- O8TiZr3 (P-43m): DD-r2SCANH calculated lowest direct band-gap energy E_dir 5.681 eV
- AgCN (P6mm): rev-vdW-DF2 elastic constant C44 -0.23 GPa
- Au2HgS3SiTe (Cm), +2.25% biaxial strain in the (001) plane: DFT-HSE06 calculated lowest direct band-gap energy E_dir 1.073 eV, strain energy 3.114 meV atom⁻¹, ⟨σ_∥⟩ (tension positive) 0.788 GPa
- Zn3ScAlS6 (R3m): GAM (remark: doubtful: it includes the strain energy of another functional's geometry) heat of formation -0.65 eV per atom
- Pd5Sn7 (I4mm): MN15-L average DOS within approximately ±0.4 eV of the Fermi level 0.350 states/eV per atom
- RhInBr6 (C2): r2SCAN+D3(BJ) (remark: without LO-TO splitting) highest optical phonon frequency at Γ 257 cm⁻¹
- GeMg3Se8Zn3 (C2/m): DFT (LDA) heat of formation -0.66 eV per atom
- Ag4CoFePd6 (I4/mmm): EAM (force field) (remark: not the ground state) atomic volume 14.9 Å³ per atom
- GaLu3N (Pm-3m), on the lattice of Sc3GaN: DFT-PBEsol average DOS within approximately ±0.2 eV of the Fermi level 0.280 states/eV per atom, Drude plasma energy ħω_p averaged over directions 3.906 eV, direction-averaged ρλ 18.89 10⁻¹⁶ Ω m²
- AuSiY (P-62m): DFT-PBEsol elastic constant C33 185.6 GPa, elastic constant C44 72.80 GPa, Poisson's ratio (Voigt–Reuss–Hill average) 0.283, polycrystalline longitudinal sound velocity 4.596 km s⁻¹, transverse acoustic velocity v_T in polycrystalline form 2.527 km s⁻¹, Debye temperature from elastic constants 314.3 K
- CaMg2O8Sb2 (P-3): DFT-PBEsol (remark: doubtful) m_h* (harmonic average over directions) 5.458 m_0
- Mg2HgZn5Se8 (P3m1), +3% uniaxial strain along [11-20]: MGGAC calculated band gap 1.71 eV
- Br6CsHfRb (I-4): DFT (LDA) (remark: doubtful) m_h* (harmonic average over directions) 1.158 m_0
- BCoLuN (P4/nmm), on the lattice of YCoBN: DFT-r2SCAN mean NN distance 1.858 Å, mean distance d_avg of the 5 nearest atoms from the Lu site 2.426 Å
- Hg2Mg4SeTe5 (P3m1), +0.8% uniaxial strain along [11-20]: r2SCANh calculated lowest direct band-gap energy E_dir 0.732 eV
- CdKNaS4Sn (I-4): DFT-r2SCAN average electron effective mass 0.32 m_0